compound & case & theory & remark & core-level O 1s binding energy (from the Fermi level, calibrated to one measured line) [eV] \\
\hline
bare Ru(0001) & O atom (in O3Ru; bonded to Ru) of the adsorbed product of the step RuO4 → RuO3* + O*, coverage 0.99 per nm² & RPBE ΔSCF on r2SCAN+rVV10 geometries & its lab check passed, but had no case like this; the product may have lower forms & 529.52 \\